Simulation summary

With r2SCAN, we obtain for Fe4Pt6CoNi in P4/mmm (superlattice period 2 + 2) an average volume per atom of 13.7 Å^3/atom.

Calculations on Ti2Pb in Cmcm with rev-vdW-DF2 (remark: doubtful: it includes the strain energy of another functional's geometry) yield an enthalpy of formation of -0.07 eV atom⁻¹.

Calculations on HfSnTe4 in P3m1 (superlattice period 1 + 1) with HSE06 yield a density of electronic states g(E) within roughly 0.4 eV on either side of the Fermi level of 0.205 states/eV per atom.

Calculations on Sc2Ti2GaGe in P4mm (1 + 1 superlattice) with PBEsol+SOC yield a net spin moment of 0.10 Bohr magnetons per atom.

With MACE-MPA-0 (machine-learned potential), we obtain for Pb2CdSnSe2S2 in Pm (3 + 3 superlattice) an enthalpy of formation of -0.49 eV atom⁻¹.

With r2SCAN, we obtain for NbVCr4 in Pmma (superlattice period 2 + 2) a mean nearest-neighbour (NN) distance of vanadium for a coordination number of 16 of 2.824 angstrom.

Calculations on a sheet of SiP with rVV10 yield an ionization potential (IP) of 6.10 eV.

With r2SCAN+rVV10, we obtain for MnPtSe2S2 in P2_1/m (superlattice period 2 + 2) an average volume per atom of 20.1 Å^3/atom.

Calculations on wurtzite magnesium monosulfide with TASK yield a reciprocal of the direction-averaged inverse hole effective mass of 0.875 m_e.

Calculations on Ru2NiPt8Au in Pmm2 (1 + 1 superlattice) with HSE06 yield a calculated band gap of 0.00 eV.

With r2SCAN, we obtain for Cu4Sn2BiSb in P-6m2 (superlattice period 2 + 2) a calculated density of 8.733 g/cm³, an average nearest-neighbor distance ⟨dNN⟩ of 2.622 angstrom, a lattice parameter along the a axis of 4.211 angstrom, a c-axis length of 20.36 angstrom, a mean nearest-neighbour (NN) distance of antimony for a coordination number of 6 of 2.734 angstrom and a mean nearest-neighbour (NN) distance of bismuth for a coordination number of 6 of 2.773 angstrom.

With PBEsol, we obtain for NiPtAl4 in Pmmn (2 + 2 superlattice) a calculated band gap of 0.00 eV.